Simulation summary

We ran DFT-PBEsol on PbHgS2 (R3m) and found that its ΔH_f is -0.3 eV per atom.
When In₃Ga₂AlP₆ (Pm) is calculated with optB88-vdW (remark: doubtful: it includes the strain energy of another functional's geometry), the ΔH_f is -0.3 eV per atom.